a-Si$_{3}$N$_{4}$ [4.3 NH$_{2}$ + 4.3 NH per nm²] in comparison with a-SiO$_{2}$ [4.1 OH per nm²], initial uptake of HfCl4 after the inhibitor (dimethylamino)trimethylsilane (100 Pa; a full layer wherever it stays), at 10 Pa precursor / transition-state theory on HSE06-D3(BJ)//r²SCAN+rVV10 (no better than guessing on published processes) (remark: r2SCAN+rVV10 missed its lab check on sticking probabilities; first steps on ideal surfaces, not a film's selectivity; one patch of a glass that a learned potential made; the slab has a lower form; this approach missed its lab check on selectivity; uptake on Si3N4 may be too high; uptake on SiO2 may be too high) / log10 of the relative uptake rate, Si$_{3}$N$_{4}$ vs. SiO$_{2}$, at 150 °C: 13.9 / log10 of the relative uptake rate, Si$_{3}$N$_{4}$ vs. SiO$_{2}$, at 250 °C: 12.2